At the r2SCAN meta-GGA level, Ta₂WB₂ (space group P4/mbm) shows a volume of 12.2 Å^3/atom. According to DFT (PBEsol), RbLi2AcBi2 (space group P-3m1) has a volume of 32.6 Å^3/atom. At the DFT (PBEsol) level, NaLiZnSe₂ (space group C2/m) shows a volume of 21.7 Å^3/atom. At the SevenNet-l3i5 (machine-learned potential) level, La₂OSe₂ (space group Cmc2₁) (remark: doubtful: it relaxed to a cell whose proportions differ from the given one's by over 8%) shows a volume of 25.4 Å^3/atom. According to MACE-MPA-0 (machine-learned potential), MgSnP₂O₈ (space group C2/m) has a volume of 12.0 Å^3/atom. According to MACE-MPA-0+D3(BJ) (machine-learned potential), ordered Sn₀.₅Si₀.₅O₂ (space group Cc) has a volume of 16.2 Å^3/atom. According to PET-MAD-S 1.6 (machine-learned potential), AgRhAl₄Cu₄ (space group P4/m) has a volume of 13.2 Å^3/atom. According to r2SCAN meta-GGA, In₂BP₂As (space group Cm) has a volume of 21.0 Å^3/atom. According to DFT (PBEsol), lithium zinc orthogermanate (space group Pmn2₁) has a volume of 10.7 Å^3/atom. According to HSE06 hybrid DFT, Sr₃CaAu₂P₂ (space group Cm) has a volume of 31.2 Å^3/atom. At the PET-OMAD-S (machine-learned potential) level, GaAlBAs₃ (space group Imm2) shows a volume of 19.5 Å^3/atom. According to PET-OMat-S (machine-learned potential), Sc₂ZnAl₂ (space group P4/mbm) has a volume of 19.3 Å^3/atom.